First-principles data

At the DFT (PBEsol) level, ordered HgS₀.₂₅Se₀.₂₅Te₀.₅ (I-4) (+0.8% (100) biaxial strain) shows a computed E_gap of 0.0 eV.

According to PBEsol+D3(BJ), GaAl5SbAs5 (Pmm2) (+3% shear strain between [100] and [010]) (remark: doubtful) has an electron effective mass m* of 0.19 m0.

According to DFT (PBEsol), Rh3Co (P63/mmc) (remark: doubtful) has an E_form of 0.1 eV/atom.

According to DFT (PBEsol), Fe₄IrGa₅ (P4/mmm) has a computed E_gap of 0.0 eV.

At the hybrid DFT (HSE06) level, C₆H₁₈F₂N₂Pd (C2/m) shows a computed E_gap of 4.3 eV.

At the optB88-vdW level, C₁₀H₂₀MgO₁₂ (P-1) shows a computed E_gap of 3.2 eV.

At the DFT (PBEsol) level, Y3AgO (P4/mbm) shows a mean atomic volume of 21 Å^3/atom.

According to WC, perovskite potassium trifluorozincate (+2.4% (110) biaxial strain) has an electron effective mass m* of 0.44 m0.

At the HSE06+D3 level, BF₂ (P2₁/c) shows a computed smallest valence-to-conduction band gap at the same k-point of 6.853 eV.

At the DFT (PBEsol) level, Y₂HgAl (P4/mmm) (lattice fixed to that of Y₂ZnAl) shows a mean NN distance of 3.058 Å and a Hg-site bond length averaged over the 8 nearest neighbours of 3.097 Å.

According to DFT (LDA), TiSnPt₂S₈ (P2/m) (remark: doubtful: it relaxed to a cell whose proportions differ from the given one's by over 8%) has an E_form of -0.8 eV/atom.

According to DFT (PBEsol), V3W5 (Im-3m) has a bulk modulus B_0 of 281 GPa.

At the DFT (LDA) level, PdNiGe₂ (P2₁/m) shows a computed E_gap of 0.0 eV.

At the r2SCAN+rVV10 level, CaCo₂Ge₂ (I4/mmm) (lattice fixed to that of CaCo₂Sn₂) shows a magnetization M of 0.2 μB/atom.

According to AM05, MnBiO₃ (Pm-3m) has a magnetization M of 0.7 μB/atom. When MnBiO3 (perovskite) is measured, the saturation moment per atom is 0.72 μB.

At the N12-SX level, Ge2Ga2S5 (P-3m1) (-3.6% biaxial strain in the (0001) plane) shows a D(E) averaged from about 0.2 eV below to about 0.2 eV above E_F of 0.095 states/eV per atom.

According to GW (G0W0 from r2SCAN), Hf₂ZrSnS₈ (P2/m) has a computed smallest valence-to-conduction band gap at the same k-point of 1.717 eV.

According to DFT (PBEsol), Mg₆BiSbN (F-43m) (+2% (001) biaxial strain) has a D(E) averaged from about 0.2 eV below to about 0.2 eV above E_F of 0.367 states/eV per atom, an E(ε) − E(0) of 1.583 meV atom⁻¹ and a mean in-plane stress σ_∥ (positive = tensile) of 0.695 GPa.

According to SevenNet-l3i5 (machine-learned potential), Nb₃VAs₄Te₄ (C2) (2 GPa) has a mean atomic volume of 20 Å^3/atom.

According to WC, Cu₇S₅SeTe (R3m) (3 GPa) has a D(E) averaged from about 0.4 eV below to about 0.4 eV above E_F of 0.721 states/eV per atom.

According to DFT (PBEsol), Sn3Hf3C4Ge2 (Pmm2) has a mean atomic volume of 19 Å^3/atom.

At the DFT (PBEsol) level, Mn₃FeCo₂Ni₆ (Pmm2) shows a mean atomic volume of 11 Å^3/atom.

At the MACE-MPA-0 (machine-learned potential) level, Mn2NiGaN (P4/mmm) shows a bulk modulus B_0 of 140 GPa.

According to DFT (LDA), Au2SnSb (P4/mmm) has a D(E) averaged from about 0.2 eV below to about 0.2 eV above E_F of 0.443 states/eV per atom and a mean magnitude of the group velocity on the Fermi surface of 11.39 10⁵ m/s.